Calculated properties

Crystal, Space group, System, Functional, Remark, Substitutional energy [eV]
cubic Hf4C3N, "Pm-3m, no. 221", "Nb at the Hf position (next to 6 C), 1 in every 16 substituted", r2SCAN, -, 0.92
trigonal NbWSTe3, "P3m1, no. 156", "Sb at the Te position (site 3 of 3), 1 in every 12 substituted", r2SCAN+rVV10, -, 0.83
rhombohedral InGa3P4, "R3m, no. 160", "Sb at the P position (site 2 of 4), 1 in every 16 substituted", PET-OMat-S (machine-learned potential), -, 0.90
trigonal GaAlAsSb, "P3m1, no. 156", "Ti at the Al position, 1 in every 9 substituted", SCAN, doubtful: it includes the strain energy of another functional's geometry, 0.98
zincblende GaAs, -, "Fe at the Ga position, 1 in every 16 substituted", PBE, -, 1.78
In2Al2N3P, Pmm2, "Zn substituting for Al (next to 2 N), 1 in 8", r2SCAN, doubtful: it includes the strain energy of another functional's geometry, 1.36
Fe3O4, Fd-3m, "Ni substituting for Fe (4-fold site), 1 in 12", PBEsol, not the ground state, 0.41
monoclinic IrPtNi2Si4, "Pm, no. 6", "Al at the Ni position (site 2 of 2), 1 in every 8 substituted", LDA, doubtful: it includes the strain energy of another functional's geometry, 1.61
trigonal TiSiC2, "P3m1, no. 156", "N at the C position (site 6 of 6), 1 in every 18 substituted", PBE, doubtful: it includes the strain energy of another functional's geometry, -2.43
IrSbS, Pmn21, "B substituting for S, 1 in 8", LDA, -, 3.43
trigonal YAl2Ge2, "P-3m1, no. 164", "Si at the Ge position, 1 in every 12 substituted", revTPSS, doubtful: it includes the strain energy of another functional's geometry, 0.13
orthorhombic CaH2, -, "Cu at the Ca position, 1 in every 8 substituted", optB86b-vdW, doubtful: it includes the strain energy of another functional's geometry, 3.63